Crystal, Symmetry, Functional, Result
NaNi₂Te₃, R3̄m, DFT-r2SCAN, net magnetization 0.00 μB per atom
CsRu(PO4)2, C2/m, DFT-r2SCAN, enthalpy of formation -1.99 eV/atom
FeCo₃Rh₄, Im3̄m, DFT-PBE, volume per atom 13.2 Å³/atom
Cs₂NiO₃, Cmcm, DFT-r2SCAN, D_calc 4.65 g/cm³; ΔE vs. competing phases 52 meV atom⁻¹; atomization energy per atom 3.64 eV/atom